First-principles data

r²SCAN + spin-orbit coupling run on PaCl5 (space group C2/c), electrons (remark: The electrons are so heavy that they may hop rather than move in bands, which the calculation assumes) finished: max. power factor/τ (T = 300 K) = 4.2 ×10¹⁰ W/(m K² s), max. power factor/τ (T = 600 K) = 3.3 ×10¹⁰ W/(m K² s), max. power factor/τ (T = 900 K) = 2.6 ×10¹⁰ W/(m K² s)
r²SCAN + spin-orbit coupling run on La4SiO8 (space group No. 62), hole-type charge carriers finished: max. power factor/τ (T = 300 K) = 12 ×10¹⁰ W/(m K² s), max. power factor/τ (T = 600 K) = 17 ×10¹⁰ W/(m K² s), max. power factor/τ (T = 900 K) = 17 ×10¹⁰ W/(m K² s)
HSE06 + spin-orbit coupling run on TeSe (space group No. 1), conduction-band electrons finished: maximum power factor per unit relaxation time (PF/τ) for Seebeck magnitudes ≥ 100 μV/K at room temperature = 4.2 ×10¹⁰ W/(m K² s), maximum power factor per unit relaxation time (PF/τ) for Seebeck magnitudes ≥ 100 μV/K at 600 K = 33 ×10¹⁰ W/(m K² s)
HSE06 + spin-orbit coupling run on Mg6PdO8 (space group No. 225), hole-type charge carriers (remark: The holes are so heavy that they may hop rather than move in bands, which the calculation assumes) finished: max. power factor/τ (T = 300 K) = 12 ×10¹⁰ W/(m K² s), max. power factor/τ (T = 600 K) = 18 ×10¹⁰ W/(m K² s), max. power factor/τ (T = 900 K) = 24 ×10¹⁰ W/(m K² s)
r²SCAN + spin-orbit coupling run on Sn4GeTe4Se (space group No. 160), conduction-band electrons (remark: The undoped crystal's own electrons and holes change the coefficient by 10 μV/K or more up to 10¹⁸ per cm³ at 300 K, up to 10¹⁹ at 600 K and up to 10²⁰ at 900 K, and the second set's often at heavier doping and lower temperature too. Those values hang on the gap, and on giving electrons and holes the same relaxation time. r2SCAN usually makes a gap too narrow. HSE06 gives these bands a gap of 0.17 eV) finished: max. power factor/τ (T = 300 K) = 17 ×10¹⁰ W/(m K² s), max. power factor/τ (T = 600 K) = 64 ×10¹⁰ W/(m K² s), max. power factor/τ (T = 900 K) = 130 ×10¹⁰ W/(m K² s)
r²SCAN + spin-orbit coupling run on CsYbBr3 (space group Pm-3m), holes (remark: The undoped crystal's own electrons and holes change the coefficient by 10 μV/K or more up to 10¹⁸ per cm³ at 300 K, up to 10²⁰ at 600 K and up to 10²¹ at 900 K, and the second set's often at heavier doping and lower temperature too. Those values, of which some even have their sign reversed, hang on the gap, and on giving electrons and holes the same relaxation time. r2SCAN usually makes a gap too narrow. HSE06 gives these bands a gap of 2.36 eV; The holes are so heavy that they may hop rather than move in bands, which the calculation assumes) finished: max. power factor/τ (T = 900 K) = 0.00067 ×10¹⁰ W/(m K² s)
r²SCAN + spin-orbit coupling run on Y3CuGeS7 (space group P63), electrons finished: max. power factor/τ (T = 300 K) = 14 ×10¹⁰ W/(m K² s), max. power factor/τ (T = 600 K) = 28 ×10¹⁰ W/(m K² s)
HSE06 + spin-orbit coupling run on SbAsS3 (space group Pnma), electrons finished: maximum power factor per unit relaxation time (PF/τ) for Seebeck magnitudes ≥ 100 μV/K at room temperature = 13 ×10¹⁰ W/(m K² s)